Computed values

Q: What does r2SCAN give for Rb2YSbTe4 [P2/m]?
A: The ΔEf is -1.1 eV atom⁻¹.

Task: estimate the r2SCAN result for dicalcium cuprate [#71].
Answer: ΔEf -2.4 eV atom⁻¹

Q: What does HSE06 give for lutetium tantalate [#36]?
A: The ΔEf is -3.3 eV atom⁻¹.

Q: What does TM give for CaCu₂SiAs [#107]?
A: The ΔEf is -0.5 eV atom⁻¹.

Q: What does PBEsol give for Bi₄As₂Se₃O [#8]?
A: The ΔEf is -0.3 eV atom⁻¹.

Task: estimate the HSE06+D3(BJ) result for Hf₂ZrS₂Se₄ [#156] (remark: doubtful: it includes the strain energy of another functional's geometry).
Answer: ΔEf -1.6 eV atom⁻¹

Q: What does PET-OMat-S (machine-learned potential) give for B₄N₂PAs [#156]?
A: The ΔEf is -0.1 eV atom⁻¹.

Task: estimate the HSE06 result for LaAu₂Sn₂ [#11].
Answer: ΔEf -0.7 eV atom⁻¹

Task: estimate the MACE-MPA-0 (machine-learned potential) result for Rb₃GaP₂O₈ [#12].
Answer: ΔEf -2.3 eV atom⁻¹

Task: estimate the PBEsol result for MgZrFe₄ [#216].
Answer: ΔEf -0.2 eV atom⁻¹

Task: estimate the PBEsol result for CsAgPtF₆ [#149].
Answer: ΔEf -1.7 eV atom⁻¹

Task: estimate the LDA result for AuBiOS [#67] (remark: doubtful: it includes the strain energy of another functional's geometry).
Answer: ΔEf -0.8 eV atom⁻¹

Task: estimate the rev-vdW-DF2 result for TiSi₅C₆ [#156] (remark: doubtful: it includes the strain energy of another functional's geometry).
Answer: ΔEf -0.2 eV atom⁻¹

Task: estimate the PBEsol result for YAl₂InO₆ [#148].
Answer: ΔEf -2.7 eV atom⁻¹

Q: What does mBEEF give for ordered W₀.₆₂₅Mo₀.₃₇₅ [#115]?
A: The ΔEf is 0.1 eV atom⁻¹.

Task: estimate the PBEsol result for Mg₄LaCd [#123].
Answer: ΔEf -0.1 eV atom⁻¹

Q: What does PBEsol give for WRu₂Cu [#47]?
A: The ΔEf is 0.1 eV atom⁻¹.

Task: estimate the LDA result for In₃PSb₂ [#119] (remark: doubtful: it includes the strain energy of another functional's geometry).
Answer: ΔEf -0.1 eV atom⁻¹

Task: estimate the LDA result for MoAg₂ [#166] (remark: doubtful: it includes the strain energy of another functional's geometry).
Answer: ΔEf 0.4 eV atom⁻¹

Task: estimate the vdW-DF2 result for Sn3C6Si [R3m].
Answer: ΔEf 1.0 eV atom⁻¹

Q: What does MS0 give for BaSrMg4In2Ga2 [Amm2]?
A: The ΔEf is -0.4 eV atom⁻¹.

Q: What does r²SCAN+SOC give for ZrTa₂Al₄ [#139]?
A: The ΔEf is -0.4 eV atom⁻¹.

Task: estimate the MS2 result for CuInBi [#186] (remark: doubtful: it includes the strain energy of another functional's geometry).
Answer: ΔEf 0.1 eV atom⁻¹

Task: estimate the LDA result for D019 Ti3Ga [P63/mmc].
Answer: ΔEf -0.4 eV atom⁻¹